ωB97M-V/SMD//B3LYP-D4 predicts that the aqueous cleavage of the In-O bond of In(OH)2(H2O)-OGa(OH)2(H2O) (a cluster model of an oxide of In, Ga, Zn or Sn, such as IGZO or ITO) by H3PO4 (plus 3 explicit H2O, etchant conc. 1 M, route beginning with attachment of the incoming group to the metal) (remark: this method missed its lab check; the change with temperature is unreliable; the metal has fewer neighbors than in many solids, so may react far more easily than its film; the metal may hold too few waters; ωB97M-V's barriers on metals are below measured ones; forms with a further bridge, which can be much lower, were left out) has a maximum Gibbs energy rise from the reactants or any minimum to a later transition state at 80 °C of 44.5 kJ mol⁻¹, a per-bond log10 TST rate (rate in s⁻¹) for 1 M etchant at T = 80 °C of 6.3 and a per-bond log10 TST rate (rate in s⁻¹) for 1 M etchant at T = 160 °C of 7.4. r2SCAN+rVV10//rev-vdW-DF2 gives F-precovered Mo(321) (10.8 F per nm²) with adsorbed CH3OH (slab area 1.11 × 10⁻¹⁴ cm² per cell) (remark: the same calculation in rev-vdW-DF2 missed its lab check on clean surfaces) an adsorption energy (negative values indicate binding) of -0.73 eV and a change in adsorbate binding energy from the clean surface (positive = weakened, negative = strengthened) of 0.46 eV. optB88-vdW//rev-vdW-DF2 predicts that CH3N(CH3)CH2CH2N* dissociation to CH3N(CH2)CH2CH2N* + H* on the CoSi2(110) surface exposing both Co and Si (remark: not checked against measurements) has an energy of reaction with all species adsorbed separately of 0.20 eV. HSE06 on r2SCAN geometries predicts that a Ga atom (neighbours O at 1.81, 1.82 and 1.86 Å; nearest metal Ga at 2.85 Å; 1.35 Å from the defect) at an O vacancy with one H 3.4 Å away (charge 0; as H on metal; the missing O was bonded to 2 Ga and 1 Zn; the metals nearest to the vacant site are Ga at 1.3 Å, Ga at 2.0 Å, Zn at 2.6 Å, Zn at 3.1 Å and Zn at 3.4 Å) in amorphous In-Ga-Zn oxide (In:Ga:Zn = 1:1:2) (remark: a learned potential made the glass; this form is never the stable one in HSE06) has a s contribution to the local spin moment in the PAW sphere of 0.022 electrons, a spin-up minus spin-down p occupancy of the atom's PAW sphere of 0.059 electrons and a local d spin magnetization in the PAW sphere of 0.018 electrons.